[r²SCAN] tetragonal AlGa9Y2 (space group P4/mmm): mean atoms-in-molecules (AIM) basin volume for Y = 15.5 Å³, mean atoms-in-molecules (AIM) basin volume for Ga = 19.9 Å³, mean atoms-in-molecules (AIM) basin volume for Al = 12.6 Å³
[HSE] cubic CoMg2O4 (space group Fd-3m): max. abs. magnetic moment per Co atom (within atomic spheres) = 3.16 Bohr magnetons, max. abs. magnetic moment per O atom (within atomic spheres) = 0.33 Bohr magnetons
[r²SCAN] orthorhombic PdNiW (space group Cmcm): real relative permittivity (n² − k²) at 633 nm = 8.6, imaginary permittivity ε″ at 633 nm = 30
[r²SCAN+rVV10] monoclinic SnTlIF2 (space group P21/m): modulus of the iodine nuclear quadrupole coupling e²Qq/h = 164 MHz, highest NQR transition frequency for I = 46.9 MHz
[r²SCAN+rVV10] monoclinic UBaI6 (space group Cc): spontaneous magnetization = 0.062 T
[r²SCAN+U+rVV10] tetragonal CrIn2CdCl6 (space group I4/m): magnetic moment per atom = 0.40 μB/atom
[r²SCAN+rVV10] orthorhombic SnSbAs (space group Imm2): bulk modulus B = 56 GPa
[r²SCAN shifted to the HSE06 gap] triclinic AuLu3O6 (space group P-1): optical absorption edge at 1 μm⁻¹ (direct transitions only) = 3.65 eV, calculated absorption onset energy minus bandgap = 0.12 eV, optical absorption edge at 10 μm⁻¹ (direct transitions only) = 4.09 eV, direct absorption coefficient at 589 nm = 0.00 per μm, ideal solar cell efficiency η (thickness L = 0.5 μm, direct absorption) = 0.7 %